DFT results

compound	space group	system	functional	result
WFeNi2	I-4m2, #119	-	r2SCAN meta-GGA	saturation magnetization 0.28 T; spin polarisation at the Fermi level -55 %
CsAg2I3	Pnma, #62	-	r²SCAN+rVV10	average Bader volume of Cs 40.6 Å^3; average Bader volume of Ag 22.9 Å^3; average Bader volume of I 47.7 Å^3
C9H14N4O	P-1	-	r²SCAN+rVV10	K_0 14 GPa
Rb2NaHfOF5	I4mm, #107	-	r2SCAN meta-GGA	energy offset between the first and second valence bands 0.00 eV
Tl2BrF3	C2/m	-	r²SCAN+rVV10 shifted to the HSE06 gap	n(0) 1.91; high-frequency relative permittivity 3.64; index of refraction n for 589 nm light 1.99; long-wavelength Δn 0.257; 589 nm birefringence 0.313; ν_d 11
Mg3In4Sn	C2/m, #12	-	r2SCAN meta-GGA	K_0 47 GPa
Au7In2Ge2	C2/m, #12	-	r2SCAN meta-GGA	abs(C_Q) for Ge 38.4 MHz; highest nuclear quadrupole resonance frequency of germanium 6.37 MHz
Sc2Zn3Al3	Pmmm, #47	-	r2SCAN meta-GGA	average net Bader charge per Sc atom 1.37 e; average net Bader charge per Zn atom -0.71 e; average net Bader charge per Al atom -0.20 e
Sc2RhPd	P4/mmm, #123	-	r2SCAN meta-GGA	free-carrier plasma frequency 5.48 eV; RMS Fermi velocity 6.07 ×10⁵ m/s; resistivity–mean free path product (ρλ) 10.8 ×10⁻¹⁶ Ω m²; minimum plasma frequency 4.81 eV; maximum plasma frequency 6.61 eV; figure of merit ρλ along the optimal transport axis 8.02 ×10⁻¹⁶ Ω m²
P11H3	Cm	-	r²SCAN+rVV10	mean atomic volume 19.1 Å3/atom
ScHfTe4	P2/m, #10	-	r²SCAN+rVV10	Sc-3d N(E_F) per eV per Sc atom 0.15; Hf-5d N(E_F) per eV per Hf atom 0.17; Te-5s N(E_F) per eV per Te atom 0.006; Te-5p N(E_F) per eV per Te atom 0.42
ordered Mg1.5Zn4.5Ga	Immm, #71	-	r2SCAN meta-GGA	wavelength of the dip in R(λ) 670 nm; reflectance R(λ_dip) 77 %
ordered La2Br2.5Cl0.5	C2/m, #12	-	HSE06 hybrid DFT	computed band gap E_g 0.00 eV
Na2Sc2ThTe6	C2/m, #12	-	HSE06 hybrid DFT	computed band gap E_g 1.55 eV
LaPt3P	I4mm	-	r2SCAN meta-GGA	average Bader volume of La 19.1 Å^3; average Bader volume of Pt 19.8 Å^3; average Bader volume of P 13.2 Å^3
Pd2SnO6	C2/m, #12	-	HSE06 hybrid DFT	computed band gap E_g 2.85 eV
Ni5CoBr12	C2/m, #12	-	r²SCAN+U+rVV10 shifted to the HSE06 gap	absorption threshold for vertical transitions at α = 1 μm⁻¹ 3.74 eV; computed excess of the optical onset over the energy gap 0.36 eV; absorption threshold for vertical transitions at α = 10 μm⁻¹ 3.89 eV; direct-transition absorption coefficient α(589 nm) 0.00 per μm; ideal solar cell efficiency for a 0.5 μm thick absorber with direct absorption only 0.7 %
Sc3MgZr2	P4/mmm, #123	-	r2SCAN meta-GGA	Sc-3d N(E_F) per eV per Sc atom 0.93; Zr-4d N(E_F) per eV per Zr atom 1.13
Ag2Te2Se	P-1, #2	-	HSE06 hybrid DFT	computed E_g^SOC 0.00 eV
NaTlMgF6	P4_2nm, #102	-	r²SCAN + spin-orbit coupling	hole-band spin splitting 0.00 meV; SOC-induced conduction-band spin splitting 0.00 meV
Mg2Pd4BiSb	R-3m, #166	121Sb Mössbauer spectrum	r2SCAN meta-GGA	isomer shift (IS) at the Sb site relative to InSb 1.19 mm/s; nuclear quadrupole coupling constant of antimony 0.84 mm/s; antimony electric field gradient (V_zz) -1.91 ×10²¹ V/m²; asymmetry parameter of the electric field gradient at Sb 0.00
YPt2In	P21/m	-	r2SCAN meta-GGA	ε_2 at 3 eV excluding the intraband (Drude) term 11; ε_2 at 5 eV excluding the intraband (Drude) term 6.6
K2CaCr2O8·2H2O	P-1, #2	-	r²SCAN shifted to the HSE06 gap	n(0) 1.81; high-frequency relative permittivity 3.28; index of refraction n for 589 nm light 1.86; long-wavelength Δn 0.047; 589 nm birefringence 0.049; ν_d 20
Tc2Ru5Ir	Amm2, #38	99Ru Mössbauer spectrum	r2SCAN meta-GGA	average Mössbauer isomer shift (IS) referenced to ruthenium metal 0.02 mm/s